First-principles data

KCoF4 (potassium cobalt fluoride) [Cmc21, no. 36] by r²SCAN+U => volume 14.4 Å3/atom
ellisite (Tl3AsS3) by r2SCAN meta-GGA => magnetization M 0.00 μB per atom
AuAsTe [P212121] by r²SCAN+D4 => volume 26.3 Å3/atom
ZnSnF6 [R-3] by r2SCAN meta-GGA => theoretical density 4.66 g/cm^3, energy relative to competing phases -78 meV per atom, energy of cohesion 3.94 eV per atom
Zr-Rh compound Zr2Rh [I4/mcm, no. 140] by the RPA on formation and cohesion (on PBEsol's orbitals) => E_coh (RPA) 6.35 eV per atom
Cs2CoVCl6 [P-3m1] by r²SCAN+U+rVV10 => volume 26.4 Å3/atom
Tl2HgO2 [C2/m] by r²SCAN+rVV10 => formation energy -0.65 eV per atom
Cs-Ca-Bi compound CsCaBi [Pnma, no. 62] by r2SCAN meta-GGA => theoretical density 5.04 g/cm^3, energy relative to competing phases 67 meV per atom, energy of cohesion 2.54 eV per atom
Nd3Zn3Ge4 (neodymium zinc germanide) [I-43d, no. 220] by r²SCAN+rVV10 => theoretical density 7.23 g/cm^3, energy relative to competing phases 155 meV per atom, N(E_F) 0.35 per eV per atom
Ti2Na2TeO8 [C2/m, no. 12] by r2SCAN meta-GGA => theoretical density 3.94 g/cm^3, energy relative to competing phases 20 meV per atom, energy of cohesion 5.19 eV per atom
CrTi2VO8 [Cmmm] by r2SCAN meta-GGA => magnetization M 0.00 μB per atom
KCr2F6 (potassium chromium fluoride) [I-4m2, no. 119] by r²SCAN+U => calculated E_g (direct) 0.80 eV
K2NaAlF6 [Fm-3m] by DFT (PBE) => magnetization M 0.00 μB per atom
Na3PSe4 (sodium tetraselenophosphate) [P-421c, no. 114], gap: G0W0, wavelength: 365, thickness: 500 by r²SCAN with independent particles and G0W0's gap, at long wavelengths => index of refraction n(λ → ∞) at the independent-particle level 2.11, IPA birefringence Δn(0) in the static limit 0.008
KNbV2O8 (potassium niobium vanadium oxide) [R-3m, no. 166] by r²SCAN+rVV10 => formation energy -2.61 eV per atom
ZrPtGe (zirconium platinum germanide) [F-43m, no. 216] by r2SCAN meta-GGA => calculated band gap E_g 1.35 eV
ZrNbSb (zirconium niobium antimonide) [I4/mmm, no. 139] by r2SCAN meta-GGA => theoretical density 7.99 g/cm^3, energy relative to competing phases -28 meV per atom, energy of cohesion 5.52 eV per atom, N(E_F) 0.58 per eV per atom
Li2BaSrI6 (lithium barium strontium iodide) [Amm2, no. 38] by r2SCAN meta-GGA => formation energy -1.76 eV per atom
NiGeTe [R-3m, no. 166] by r²SCAN+rVV10 => magnetization M 0.00 μB per atom
cubic YKRb2F6 by HSE06 hybrid DFT => calculated band gap E_g 8.24 eV
La2MnAlO6 (lanthanum manganese aluminum oxide) [Pmc21, no. 26] by PBEsol+DMFT at 600 K, paramagnetic => highest DMFT-calculated instantaneous local moment along the quantization axis 3.98 μB, largest long-lived local moment along one axis in paramagnetic DMFT 3.9 μB, paramagnetic bandgap E_g calculated with DMFT 0.0 eV
PbCu2O2 (lead copper oxide) [C2/c, no. 15] by r²SCAN+rVV10 => magnetization M 0.00 μB per atom
Ba2ZrS4 (barium zirconium sulfide) [I4/mmm, no. 139] by r²SCANh => calculated E_g (direct) 1.62 eV, theoretical density 4.19 g/cm^3, energy relative to competing phases -9 meV per atom
EuGa2 [P6/mmm] by r2SCAN meta-GGA => magnetization M 0.00 μB per atom
InSbTe2 [R-3m] by r²SCAN+rVV10 => formation energy -0.20 eV per atom
GaAlP2 [P3m1] by r²SCANh => magnetization M 0.00 μB per atom
Al3BO6 [P21] by HSE06 hybrid DFT => calculated E_g (direct) 7.77 eV
CsIBr [I4/mmm, no. 139] by r²SCANh => calculated E_g (direct) 3.03 eV, theoretical density 3.75 g/cm^3
Li4La3Ge4 (lithium lanthanum germanide) [Immm, no. 71] by r²SCAN+rVV10 => formation energy -0.76 eV per atom
CsCr3Te3 [P63/m] by r²SCAN+rVV10 => theoretical density 5.42 g/cm^3, energy relative to competing phases 6 meV per atom, energy of cohesion 3.37 eV per atom
Rb2NaOsO6 (rubidium sodium osmium oxide) [Fmm2, no. 42], species: Na by r2SCAN meta-GGA => energy released upon reaction with solid Na 2.52 eV per atom, weight gain in the first step of sodium uptake 7.2 %
Zr2N2S [P-3m1, no. 164] by HSE06 hybrid DFT => calculated E_g (direct) 2.59 eV, theoretical density 5.59 g/cm^3, energy relative to competing phases 13 meV per atom